Formula & Symmetry & System & Functional & Remark & Result \\
\hline
VO$_2$ & - & film with its surfaces parallel to the (100) planes, about 9 Å thick, with selenium in place of the outermost oxygen & PBE & - & work function φ 5.2 eV \\
GaScO$_3$ & R3c & - & HSE03 & doubtful: it includes the strain energy of another functional's geometry & mixing enthalpy with respect to R-3c Sc$_2$O$_3$ and R-3c Ga$_2$O$_3$ 25.32 meV/atom \\